DFT results

Ca4PSbO (I4mm) by rSCAN (remark: doubtful: it includes the strain energy of another functional's geometry) → E$_{form}$ -1.86 eV per atom
In$_2$P$_2$S$_2$Te$_3$Se$_3$ (#1) by SCAN+rVV10 (remark: doubtful: it includes the strain energy of another functional's geometry) → E$_{form}$ -0.24 eV per atom
Sc$_2$ZrN$_3$ (#71) by SevenNet-l3i5 (machine-learned potential) → E$_{form}$ -1.91 eV per atom
Na$_2$BrCl (#65) by MS1 → E$_{form}$ -1.77 eV per atom
Cd3SSe2 (P3m1) by r2SCAN-L → E$_{form}$ -0.73 eV per atom
PbSi$_7$C$_2$Ge$_6$ (#44) by SG4 → E$_{form}$ 0.36 eV per atom
Al$_2$PbBr$_6$ (#146) by PET-OMat-S+D3(BJ) (machine-learned potential) → E$_{form}$ -1.17 eV per atom
AgAuTe$_2$ (#156) by revTPSS → E$_{form}$ 0.20 eV per atom
Ta2S5 (C2/m) by r2SCAN meta-GGA → E$_{form}$ -0.84 eV per atom
ZrTiZn (#107) by r2SCAN meta-GGA → E$_{form}$ -0.17 eV per atom
Zr$_2$Cu$_2$Si$_2$AsP (#99) by DFT (PBEsol) → E$_{form}$ -0.75 eV per atom
YZrPtPd (#216) by HSE06 hybrid DFT → E$_{form}$ -0.97 eV per atom
W$_3$TiN$_4$ (#156) by HSE06 hybrid DFT (remark: doubtful: it includes the strain energy of another functional's geometry) → E$_{form}$ -0.33 eV per atom
LaFe$_2$Al (#166) by PET-OMat-S (machine-learned potential) → E$_{form}$ -0.15 eV per atom
LaAlSn (#187) by DFT-LDA → E$_{form}$ -0.62 eV per atom
B19 MoIr (#51) by DFT-LDA → E$_{form}$ -0.36 eV per atom